First-principles data

| Compound | Symmetry | Theory | Remark | Result |
|---|---|---|---|---|
| Bi5SnLa8 | I-4 | DFT (r2SCAN) | - | degree of elongation of the equilibrium particle shape 1; flatness of the Wulff polyhedron 1; area-averaged γ of the equilibrium crystal shape (ECS) 0.78 J/m²; energy of formation for a particle 5 nanometres in size -0.886 eV atom⁻¹; Wulff shape sphericity Ψ 0.98 |
| La4AsTe3 | Cmmm | DFT (r2SCAN) | - | modulus of rigidity (G) 31 GPa; Young modulus 79 GPa |
| VAl15Cu8O32 | C2/m | r2SCAN+U | the magnetic order is undecided | net spin moment 0.04 μB/atom |
| HgAg2SiSe3S | Cm | hybrid DFT (HSE06) | - | computed minimum direct band gap 1.28 eV; computed electronic band gap Eg with SOC included 1.20 eV |